At the r²SCAN+rVV10 level, a single Si adatom on bare InAs(110) (remark: a lower site may have been missed; the adatom is metastable, as it's lower once it enters or rearranges the surface) shows a shortest adatom–As bond length at the global-minimum site of 2.49 angstrom, a vertical distance above the outermost atom of the clean surface, at the minimum-energy site of -0.14 angstrom, a QTAIM (Bader) charge at the minimum-energy site of 0.35 e and an abs(μ_spin) on the adatom (Hirshfeld, lowest site) of 0.00 μB.